Q: What does r2SCAN on HSE06 geometries give for the Si-N pair (Si_Hf–N_i) in monoclinic HfO2 (P2_1/c, no. 14) (charge 0, spin 1/2, about C1 symmetry, nucleus: O with 1 N at 1.33 Å and 2 Hf at 2.14 to 2.15 Å, 1.33 Å from the atom with the most spin) (remark: this charge is never the stable one; in a test radical the isotropic part was over 25% off the all-electron value)?
A: The isotropic ¹⁷O hyperfine coupling a is -26.7 MHz and the axial ¹⁷O hyperfine coupling b (A∥ = a + 2b) is -31.8 MHz.

Q: What does PBEsol on HSE06 geometries give for a substitutional Zr impurity at the Si site (Zr_Si) in quartz (SiO2) (P3_221, no. 154) (charge -1, spin 1/2, about C2 symmetry, nucleus: O with 2 Si at 1.60 to 1.63 Å, 3.56 Å from the atom with the most spin, mean of 2 alike) (remark: a lower, rearranged state exists)?
A: The isotropic ¹⁷O hyperfine coupling a is -27.2 MHz, the axial ¹⁷O hyperfine coupling b (A∥ = a + 2b) is -0.64 MHz, the quadrupole coupling eQVzz/h of ¹⁷O is -5.21 MHz and the net spin on the atom (in its Voronoi cell) is 0.029 electrons.

Q: What does HSE06 give for Cl on O's site next to interstitial H in α-Al2O3 (R-3c) (charge +1, spin 1/2, about C1 symmetry, nucleus: O with 4 Al at 1.86 to 1.98 Å and 1 H at 2.03 Å, 2.03 Å from the atom with the most spin) (remark: this charge is never the stable one)?
A: The isotropic ¹⁷O hyperfine coupling a is -34.4 MHz, the axial ¹⁷O hyperfine coupling b (A∥ = a + 2b) is -9.23 MHz, the quadrupole coupling eQVzz/h of ¹⁷O is 2.21 MHz, the field-gradient asymmetry η is 0.49, the net spin on the atom (in its Voronoi cell) is 0.050 electrons and the net s spin on the atom (in its PAW sphere) is 0.004 electrons.